[BEEF-vdW] trigonal TlHf2AsTe2 (space group #164): net moment = 0.00 μB per atom
[optB86b-vdW] defect chalcopyrite cadmium selenogallate (space group #82): net moment = 0.00 μB per atom
[r²SCAN] trigonal HfZrO2 (space group #157): net moment = 0.00 μB per atom
[r²SCAN] LaTaC2 (space group C2/m): net moment = 0.00 μB per atom
[HSE06] orthorhombic Zn2BeTe3 (space group #44): net moment = 0.00 μB per atom
[r²SCAN] full-Heusler Fe2VAl: net moment = 0.00 μB per atom
[r2SCAN+rVV10] monoclinic AgBiI4 (silver tetraiodobismuthate) (space group #10): net moment = 0.00 μB per atom
[r²SCAN] Ir4Cu2B3 (space group Immm): net moment = 0.00 μB per atom
[HSE06] Ba3Mg6Bi5Sb (space group Pnma): net moment = 0.00 μB per atom
[PBE] trigonal YAl2Ge2 (space group #164): net moment = 0.00 μB per atom
[r²SCAN] rock-salt thallium monoiodide: net moment = 0.00 μB per atom
[r²SCAN] Rb3BaH5 (space group P-3m1): net moment = 0.00 μB per atom
[r²SCAN] ScVSi (space group P4/nmm) (remark: the magnetic order is undecided): net moment = 0.20 μB per atom
[HSE06+D3] ZnIn2Te2O10 (space group P42/mnm): net moment = 0.00 μB per atom
[HSE06] rhombohedral Tl2AlBO4 (space group #146): net moment = 0.00 μB per atom
[r²SCAN] rhombohedral NbAsSe2 (space group #166) (remark: the magnetic order is undecided): net moment = 0.22 μB per atom
[PBE] B19 AuCd: net moment = 0.00 μB per atom
[r²SCAN] hexagonal La2Ni2I (space group #187): net moment = 0.00 μB per atom
[r²SCAN] monoclinic Ba5Nb2O10 (space group #5): net moment = 0.00 μB per atom
[vdW-DF3-opt2] CsAs4O6F (space group P6/mmm): net moment = 0.00 μB per atom
[PBE] Cs7Li2Si2O8 (space group P-1): net moment = 0.00 μB per atom
[r2SCAN+rVV10] monoclinic Te2I (ditellurium iodide) (space group #11): net moment = 0.00 μB per atom
[r²SCAN] triclinic AlVO4 (aluminium orthovanadate) (space group #2): net moment = 0.00 μB per atom
[r²SCAN] tetragonal Co5Ir3P4 (space group #111): net moment = 0.00 μB per atom
[r²SCAN] trigonal Rb2Li6Pd (space group #164): net moment = 0.00 μB per atom
[r2SCAN+rVV10] half-Heusler ZrNiSn (space group F-43m): net moment = 0.00 μB per atom
[r²SCAN] orthorhombic Y2NiIn (space group #38): net moment = 0.00 μB per atom
[r2SCAN+rVV10] triclinic Y2HgS4 (space group #2): net moment = 0.00 μB per atom
[r²SCAN] CaAl4O7 (space group C2/c): net moment = 0.00 μB per atom
[r2SCAN+rVV10] tetragonal Y4CuSe3 (space group #139): net moment = 0.00 μB per atom
[PBE] tetragonal BaCa2LaSi2 (space group #129): net moment = 0.12 μB per atom
[PBEsol] orthorhombic TlVO3 (thallium(I) metavanadate) (space group #57): net moment = 0.00 μB per atom